{"compound": "a Ga vacancy near the interface of SiO2 on the polar faces of GaN", "system": "3.3 Å into the GaN from interface 1, the Ga face, (0001), of GaN against SiO2, at a site bonded to 4 N", "method": "HISS", "remark": "one site in one model; the defect moves or rebonds away from this site; not converged with the cell's size; the same calculation in HSE06 missed its lab check", "energy of the +4/+3 transition level relative to the valence-band edge of GaN [eV]": 0.20}
{"compound": "an O vacancy near the interface of Al2O3 on GaN(0001)", "system": "1.1 Å into the amorphous Al2O3 from interface 2, the N face, (000-1), of GaN against Al2O3", "method": "DFT-r2SCAN", "remark": "one site in one model; one charge is only metastable; the defect moves or rebonds away from this site; a lower structure may be missing; the same calculation in HSE06 missed its lab check", "energy of the +2/+1 transition level relative to the valence-band edge of GaN [eV]": 4.12}
{"compound": "near-interface N vacancy in Al2SiO5/GaN(0001)", "system": "depth 0.8 Å in the GaN, N-polar (000-1) face against Al2SiO5, interface 2", "method": "DFT-r2SCAN", "remark": "one site in one model; one charge is only metastable; the same calculation in HSE06 missed its lab check", "energy of the -1/-2 transition level relative to the valence-band edge of GaN [eV]": 3.49}
{"compound": "nitrogen-vacancy–hydrogen complex near the interface of Si3N4-capped polar GaN", "system": "depth 1.4 Å in the GaN, Ga-polar (0001) face against Si3N4, interface 1", "method": "DFT-HSE06", "remark": "one site in one model; the glass itself may hold the carrier; the passivant doesn't stay bonded at the defect; its depth differs with its charge; this method missed its lab check", "energy of the +4/+2 transition level relative to the valence-band edge of GaN [eV]": 0.11}
{"compound": "O vacancy with added H near the HfO2/GaN(0001) interface", "system": "0.8 Å into amorphous HfO2 from interface 1 (Ga face, (0001), of GaN)", "method": "DFT-r2SCAN", "remark": "one site in one model; the passivant doesn't stay bonded at the defect; includes a wider rearrangement of the stack; the same calculation in HSE06 missed its lab check", "energy of the +3/+1 transition level relative to the valence-band edge of GaN [eV]": 0.83}